MgSbSe2I [C2/m, monoclinic], (100)-oriented surface, 19.8 Å slab / vdW-DF3-opt1 / ionization potential 5.59 eV
K2NaScF6, (100) film, about 12 Å thick, with H for the outermost F / GGA-PBEsol / ionization potential 4.78 eV
Ge9C [Cm], (010) surface, 3.9 Å film / HSE / ionization potential 4.81 eV
ordered In0.5Ga0.5S0.25Se0.75 [Pm, monoclinic], sheet, 2 ML / PBEsol+D3(BJ) (remark: doubtful) / ionization potential 5.65 eV